First-principles data

With isotropic Eliashberg theory in r2SCAN, we obtain for RuSc₂Tc₃ in P6₃/mmc a Tc (isotropic Migdal–Eliashberg) of 13.4 K.
Calculations on NbTcN in P4/nmm (spin-orbit: if heavy) with isotropic Eliashberg theory in r2SCAN yield a Tc (isotropic Migdal–Eliashberg) of 5.0 K.